First-principles data

ordered Nb$_{2}$In$_{0.5}$Ga$_{0.5}$B [P-6m2], Cd$_{\mathrm{In}}$, 1/4 substitution / HSE06 hybrid DFT / average DOS within approximately ±0.4 eV of the Fermi level 0.253 states/eV per atom
Nb$_{15}$In [Pm-3m], neutral N$_{\mathrm{i}}$, supercell size: 32 atoms, chemical potential limit: Nb-rich / HSE06 hybrid DFT (remark: doubtful: it includes the strain energy of another functional's geometry) / defect formation enthalpy ΔH$_{f}$ -2.38 eV
NiAl$_{5}$ (110) [P4/mmm], 9.9 Å thick layer / HSE06 hybrid DFT / average DOS within approximately ±0.2 eV of the Fermi level 0.337 states/eV per atom
TiMoVO$_{6}$ (100) [P4$_{2}$nm], 9.4 Å thick layer / r2SCAN meta-GGA / surface energy σ 0.87 J m-2